DD-r2SCAN run on m-HfO₂, Sr-vacancy pair (Sr_Hf–V_O), 3-fold Hf-coordinated O site, mean distance 2.08 Å, total magnetic moment 1 μB for q = +1 and 0 μB for q = 0 (remark: one charge is never the lowest (negative U); such values missed their lab check) finished: classical (Franck-Condon) emission energy for radiative electron capture at charge +1 = 4.23 eV
DD-r2SCAN run on HfZrO4 (space group Pc), S on O's site, on the O site with 2 Hf + 1 Zr neighbours at a mean 2.11 Å, net spin 1 μB at charge +3 and 0 μB at charge +2, in a metastable form at charge +3 (remark: one charge is never the lowest (negative U); such values missed their lab check) finished: classical (Franck-Condon) emission energy for radiative electron capture at charge +3 = 4.15 eV